DFT results

- Ba1 Hg1 Na1 Sb1 [No. 129]: r2SCAN mass density 6.40 g/cc, energy above the lowest-energy combination of other phases 43 meV per atom, cohesive energy per atom 2.31 eV/atom
- Au2 Si1 Te5 W1 [No. 2]: r2SCAN+rVV10 mass density 8.38 g/cc, electronic DOS g(EF) 0.21 per eV per atom
- Hf1 La1 O5 Sc1 [No. 9]: r2SCAN mass density 6.70 g/cc, energy above the lowest-energy combination of other phases 249 meV per atom, cohesive energy per atom 7.17 eV/atom
- Ga1 P4 Si2 Zn1 [No. 5]: r2SCAN+rVV10 mass density 3.46 g/cc, energy above the lowest-energy combination of other phases 92 meV per atom, cohesive energy per atom 3.84 eV/atom, electronic DOS g(EF) 0.10 per eV per atom
- K2 Ni2 O12 P3 [No. 19]: r2SCAN mass density 3.63 g/cc, energy above the lowest-energy combination of other phases 77 meV per atom, cohesive energy per atom 4.85 eV/atom
- Ag1 Al1 Sr1 [No. 63]: r2SCAN mass density 5.00 g/cc, energy above the lowest-energy combination of other phases 48 meV per atom, cohesive energy per atom 3.00 eV/atom, electronic DOS g(EF) 0.50 per eV per atom
- Be1 F6 Mn1 [No. 11]: r2SCAN mass density 2.91 g/cc, energy above the lowest-energy combination of other phases 17 meV per atom, cohesive energy per atom 4.44 eV/atom
- K4 Te3 Zn1 [No. 11], spin-paired calculation: r2SCAN mass density 3.08 g/cc, cohesive energy per atom 2.56 eV/atom
- Bi2 Mn1 S6 Sn1 [No. 12]: r2SCAN+rVV10 mass density 5.46 g/cc, energy above the lowest-energy combination of other phases 30 meV per atom, cohesive energy per atom 3.62 eV/atom
- Ca1 Cd1 O3 Te1 V1 [No. 4]: r2SCAN+rVV10 mass density 4.47 g/cc, energy above the lowest-energy combination of other phases 91 meV per atom, cohesive energy per atom 5.05 eV/atom
- chromium(II) sulfide (CrS) [No. 194]: r2SCAN mass density 4.35 g/cc, energy above the lowest-energy combination of other phases 9 meV per atom, cohesive energy per atom 4.11 eV/atom, electronic DOS g(EF) 0.37 per eV per atom [experiment: CrS (phase not stated): density = 3.97 g/cm³ (powder), cohesive energy = 824 kJ/mol (heats of formation)]
- Fe3 Mn1 O12 Sc4 [No. 157]: r2SCAN+U mass density 4.45 g/cc, energy above the lowest-energy combination of other phases 18 meV per atom
- Cu1 La1 Si1 Ta1 [No. 51]: r2SCAN mass density 8.32 g/cc, energy above the lowest-energy combination of other phases 95 meV per atom, cohesive energy per atom 5.54 eV/atom, electronic DOS g(EF) 0.70 per eV per atom
- Mo2S5 [Cm]: r2SCAN+rVV10 mass density 4.05 g/cc, energy above the lowest-energy combination of other phases 17 meV per atom, cohesive energy per atom 4.75 eV/atom
- TlPd2TiO5 [Cmmm]: r2SCAN mass density 7.83 g/cc, energy above the lowest-energy combination of other phases 105 meV per atom, cohesive energy per atom 4.74 eV/atom, electronic DOS g(EF) 0.21 per eV per atom
- Mo1 P2 Tc1 [No. 187]: r2SCAN mass density 7.49 g/cc, cohesive energy per atom 5.29 eV/atom, electronic DOS g(EF) 0.419 per eV per atom
- Ru40 Si39 W1 [No. 87]: r2SCAN mass density 8.86 g/cc, cohesive energy per atom 6.14 eV/atom, electronic DOS g(EF) 0.123 per eV per atom
- CoRh3O6 [R3m]: r2SCAN mass density 7.06 g/cc, energy above the lowest-energy combination of other phases 30 meV per atom, cohesive energy per atom 4.79 eV/atom, electronic DOS g(EF) 0.25 per eV per atom
- InAlSnO5 [P63mc]: r2SCAN+rVV10 mass density 6.41 g/cc, energy above the lowest-energy combination of other phases 166 meV per atom, cohesive energy per atom 5.23 eV/atom
- CoRuO2(BO3) [P21]: r2SCAN+U mass density 5.44 g/cc, energy above the lowest-energy combination of other phases 53 meV per atom, electronic DOS g(EF) 0.25 per eV per atom
- Ca1 Nb2 O4 [No. 57]: r2SCAN mass density 5.47 g/cc, energy above the lowest-energy combination of other phases 17 meV per atom, cohesive energy per atom 6.67 eV/atom
- MgNiZrO4 [P2/c]: r2SCAN+U mass density 5.03 g/cc, energy above the lowest-energy combination of other phases 121 meV per atom
- Ge2TaO6 [R-3]: r2SCAN mass density 6.37 g/cc, energy above the lowest-energy combination of other phases 80 meV per atom, cohesive energy per atom 5.82 eV/atom
- Cu2 Pd1 Sb2 [No. 194]: PBEsol mass density 8.84 g/cc, electronic DOS g(EF) 0.34 per eV per atom
- Ga2 Sn2 Ti1 [No. 59]: r2SCAN mass density 6.65 g/cc, energy above the lowest-energy combination of other phases 78 meV per atom, cohesive energy per atom 3.59 eV/atom, electronic DOS g(EF) 0.35 per eV per atom
- AgPtAuO2 [P2/m]: r2SCAN mass density 12.89 g/cc, energy above the lowest-energy combination of other phases 38 meV per atom, cohesive energy per atom 3.90 eV/atom, electronic DOS g(EF) 0.24 per eV per atom
- NiAs-type manganese selenide [No. 194]: r2SCAN mass density 5.63 g/cc, energy above the lowest-energy combination of other phases 14 meV per atom, cohesive energy per atom 3.80 eV/atom [experiment: MnSe (Fm-3m): density = 5.55 g/cm³ (288 K); MnSe (α, Fm-3m): cohesive energy = 697.5 kJ/mol (298 K, mass spectrometry)]
- Pd3 Te2 [No. 155]: r2SCAN mass density 8.86 g/cc, cohesive energy per atom 3.77 eV/atom, electronic DOS g(EF) 0.336 per eV per atom [experiment: Pd3 Te2 (Rh3Te2 type, Cmcm): density = 9.87 g/cm³ (X-ray density, X-ray diffraction)]
- Ag2 Nb2 S5 [No. 12]: r2SCAN+rVV10 mass density 5.33 g/cc, energy above the lowest-energy combination of other phases 36 meV per atom, cohesive energy per atom 4.76 eV/atom, electronic DOS g(EF) 0.03 per eV per atom
- BiScSe3 [Fddd]: r2SCAN+rVV10 mass density 6.01 g/cc, energy above the lowest-energy combination of other phases 41 meV per atom, cohesive energy per atom 4.14 eV/atom
- O6 Re1 U1 [No. 14]: r2SCAN+rVV10 mass density 6.96 g/cc, energy above the lowest-energy combination of other phases 32 meV per atom, cohesive energy per atom 6.36 eV/atom
- Ga5C [I-4m2]: r2SCAN mass density 6.11 g/cc, energy above the lowest-energy combination of other phases 422 meV per atom, cohesive energy per atom 3.21 eV/atom, electronic DOS g(EF) 0.35 per eV per atom